[PBE] TaW₂MoSi₈ (space group P2/m): density of states within about 0.4 eV of the Fermi level = 0.240 states/eV per atom
[rev-vdW-DF2] ZrTi₂ (space group P6̄m2), molybdenum on the zirconium site (Mo(Zr)), 1 in 12: density of states within about 0.4 eV of the Fermi level = 1.264 states/eV per atom
[AM05] Co₃Si (space group P6₃/mmc), iron on the cobalt site (Fe(Co)), 1 in 18: density of states within about 0.4 eV of the Fermi level = 1.338 states/eV per atom, spin polarisation near the Fermi level = -4.36 %, net spin moment of the cell = 2.927 μB, largest spin moment on one atom = 1.801 μB
[r²SCAN] Hf4CN3 (space group C2/m), Zr substituting for Hf (next to 1 C and 5 N), 6.25% Zr: density of states within about 0.4 eV of the Fermi level = 0.256 states/eV per atom